DFT results

## interstitial C near the interface of SiO2 on 4H-SiC(11-20), 0.7 Å into the amorphous SiO2 from interface 2, bonded to 1 C + 1 O at charge +2, bonded to 1 O + 2 Si at charge -2
HSE06 results
remark: one site in one model; one charge is only metastable; includes a wider rearrangement of the stack; the defect moves or rebonds away from this site; its depth differs with its charge; this method missed its lab check; includes rebonding
vertical level above valence band of 4H-SiC (charge -2 to -1): 2.16 eV
relaxation energy after the vertical transition (charge -2 to -1): 2.52 eV
mass-weighted displacement ΔQ between the charge states (-1/-2): 8.5 amu^½ Å